DFT results

NaCaSiO4H [P21] was studied in r2SCAN, where its k²_max (thickness-shear mode) equals 0.2 %, its highest transverse thin-film piezoelectric coefficient e31,f equals 0.14 C/m² and its maximum harvesting FOM (e31,f)²/(ε_0ε_r) equals 0.34 GPa.
Within r2SCAN+rVV10 and HSE06, Eu4OCl6 [P63mc] is found to have a k²_max (thickness-shear mode) of 1.3 %, a highest transverse thin-film piezoelectric coefficient e31,f of 0.18 C/m² and a maximum harvesting FOM (e31,f)²/(ε_0ε_r) of 0.44 GPa.